First-principles data

## Sc2I3 (space group C2/m, monoclinic), Sc-site Ti (4-fold site), 12.5% Ti-doped
r2SCAN+D3(BJ) results
total magnetic moment per cell: 1 Bohr magnetons
largest on-site spin moment: 1.173 Bohr magnetons

## RhFe4Cr (space group F-43m, cubic), Rh-site Au, 1 of 4 replaced
r2SCAN results
remark: doubtful
total magnetic moment per cell: 62.46 Bohr magnetons

## W2Ba3O9 (space group R-3c, rhombohedral), W-site Ir, 1 of 4 replaced
AK13 results
total magnetic moment per cell: 3 Bohr magnetons
largest on-site spin moment: 1.528 Bohr magnetons

## Al10Ge2O19 (space group Cmc21), N substituting for O (site 15 of 15), 1 in 38
r2SCAN results
total magnetic moment per cell: 1 Bohr magnetons
largest on-site spin moment: 0.633 Bohr magnetons

## rhombohedral CrLaO3, La-site Sr, 1 of 8 replaced
r2SCAN results
remark: doubtful
total magnetic moment per cell: 0.000 Bohr magnetons
largest on-site spin moment: 2.651 Bohr magnetons

## MnWN2 (space group P63/mmc), Cr substituting for W, 1 in 8
optPBE-vdW results
remark: doubtful
total magnetic moment per cell: 19.25 Bohr magnetons

## WCaO4 (space group P2/c, monoclinic), Ca-site Ag, 1 of 4 replaced
r2SCAN+D3(BJ)-ATM results
total magnetic moment per cell: 1 Bohr magnetons
largest on-site spin moment: 0.473 Bohr magnetons

## CrCdF6 (space group R-3, rhombohedral), Cd-site Ga, 1 of 4 replaced
mTASK results
total magnetic moment per cell: 9 Bohr magnetons
largest on-site spin moment: 2.519 Bohr magnetons

## MoSrGeO5 (space group C2/c, monoclinic), neutral H interstitial, 32-atom simulation cell
PBEsol results
total magnetic moment per cell: 7 Bohr magnetons
largest on-site spin moment: 1.112 Bohr magnetons

## MoWO4 (space group P-6m2, hexagonal), neutral vacant Mo site, 24-atom supercell at +2% (0001) epitaxial strain
LDA results
remark: doubtful
total magnetic moment per cell: 0.166 Bohr magnetons
largest on-site spin moment: 0.037 Bohr magnetons

## Zn2CdS3 (space group Cm, monoclinic), Cd-site Ag (site 2 of 2), 1 of 6 replaced
r2SCAN+D3(BJ)-ATM results
remark: doubtful: the moment doesn't fit the electron count, so bands are partly filled on this k-mesh
total magnetic moment per cell: 0.688 Bohr magnetons
largest on-site spin moment: 0.125 Bohr magnetons

## Al5InN6 (space group P3m1, trigonal), neutral vacant In site, 48-atom simulation cell
PBEsol results
remark: doubtful: the moment doesn't fit the electron count, so bands are partly filled on this k-mesh
total magnetic moment per cell: 1.998 Bohr magnetons
largest on-site spin moment: 0.358 Bohr magnetons

## V4O3F5 (space group Imm2, orthorhombic), vanadium-site Ti (next to 3 F and 3 O), 1 of 12 replaced
r2SCAN results
total magnetic moment per cell: 26 Bohr magnetons
largest on-site spin moment: 2.050 Bohr magnetons

## AlKSiO4 (space group I-4, tetragonal), neutral native Si interstitial, 28-atom simulation cell
PBEsol results
total magnetic moment per cell: 2 Bohr magnetons
largest on-site spin moment: 0.520 Bohr magnetons

## ReTl2Cl6 (space group Fm-3m, cubic), Tl-site Zn, 1 of 8 replaced
r2SCAN+rVV10 results
remark: not the ground state; doubtful
total magnetic moment per cell: 11 Bohr magnetons
largest on-site spin moment: 1.990 Bohr magnetons

## stannite HgCu2GeS4, Hg-site Mo, 1 of 4 replaced
HSE06 results
remark: doubtful: the moment doesn't fit the electron count, so bands are partly filled on this k-mesh
total magnetic moment per cell: 2.25 Bohr magnetons
largest on-site spin moment: 1.616 Bohr magnetons

## Cd2STe (space group Cm), neutral Cd vacancy (site 2 of 4), 32-atom cell
optPBE-vdW results
remark: doubtful
total magnetic moment per cell: 0.179 Bohr magnetons
largest on-site spin moment: 0.026 Bohr magnetons

## Ti2ZnMnO6 (space group R3, rhombohedral), neutral vacant Zn site, 40-atom simulation cell
N12 results
total magnetic moment per cell: 18 Bohr magnetons
largest on-site spin moment: 4.232 Bohr magnetons

## PdBa2Se (space group R-3m, rhombohedral), neutral vacant Ba site, 28-atom simulation cell
AM05 results
remark: doubtful: the moment doesn't fit the electron count, so bands are partly filled on this k-mesh
total magnetic moment per cell: 0.641 Bohr magnetons
largest on-site spin moment: 0.062 Bohr magnetons

## Ga7P2As5 (space group I-4m2, tetragonal), neutral vacant As site (site 2 of 3), 28-atom simulation cell
r2SCAN+D3(BJ)-ATM results
remark: doubtful
total magnetic moment per cell: 0.500 Bohr magnetons
largest on-site spin moment: 0.057 Bohr magnetons

## wolframite-type ScTaO4 (space group P2/c), Lu substituting for Ta, 12.5% Lu
WC results
total magnetic moment per cell: 2 Bohr magnetons
largest on-site spin moment: 0.577 Bohr magnetons

## CoCuO3 (space group R-3), neutral Co-on-Cu antisite, 40-atom cell
HSE12s results
total magnetic moment per cell: 14 Bohr magnetons
largest on-site spin moment: 1.152 Bohr magnetons

## ZrPbTl2S4 (space group C2/c, monoclinic), neutral H interstitial, 32-atom simulation cell
r2SCAN results
remark: doubtful
total magnetic moment per cell: 0.334 Bohr magnetons
largest on-site spin moment: 0.099 Bohr magnetons

## Si2C3 (space group Cm, monoclinic), C-site N (site 6 of 6), 1 of 30 replaced
r2SCAN results
remark: doubtful: the cell isn't fully relaxed
total magnetic moment per cell: 1 Bohr magnetons
largest on-site spin moment: 0.353 Bohr magnetons

## ilmenite-type ZnSiO3 (space group R-3, rhombohedral), Si-site As, 1 of 8 replaced
r2SCAN results
total magnetic moment per cell: 1 Bohr magnetons
largest on-site spin moment: 0.259 Bohr magnetons

## AlCoRhRu (space group P3m1, trigonal), neutral Al-on-Rh antisite defect, 36-atom simulation cell
PBEsol results
remark: doubtful
total magnetic moment per cell: 17.4 Bohr magnetons

## GaIn5As2Sb4 (space group Cm, monoclinic), In-site Ti (site 2 of 5), 1 of 15 replaced
r2SCAN results
total magnetic moment per cell: 1 Bohr magnetons
largest on-site spin moment: 0.919 Bohr magnetons

## MnSr2AsO6 (space group I4/m, tetragonal), O-site N (site 1 of 2), 1 of 24 replaced
N12 results
total magnetic moment per cell: 14.93 Bohr magnetons
largest on-site spin moment: 3.237 Bohr magnetons

## VCuRb2S4 (space group Fddd, orthorhombic), vanadium-site Sn, 1 of 4 replaced
PBEsol results
total magnetic moment per cell: 0.956 Bohr magnetons
largest on-site spin moment: 0.137 Bohr magnetons

## CuAuF6 (space group R-3, rhombohedral), Au-site Zn, 1 of 4 replaced
LDA+U results
total magnetic moment per cell: 2.926 Bohr magnetons
largest on-site spin moment: 0.717 Bohr magnetons

## CuBaPS4 (space group I-4, tetragonal), neutral vacant P site, 28-atom simulation cell
mTASK results
total magnetic moment per cell: 1 Bohr magnetons
largest on-site spin moment: 0.244 Bohr magnetons

## Zn3HgCd2S6 (space group P3m1, trigonal), Zn-site Ga (site 1 of 3), 1 of 12 replaced
r2SCAN+D3(BJ)-ATM results
remark: doubtful: the moment doesn't fit the electron count, so bands are partly filled on this k-mesh
total magnetic moment per cell: 0.556 Bohr magnetons
largest on-site spin moment: 0.105 Bohr magnetons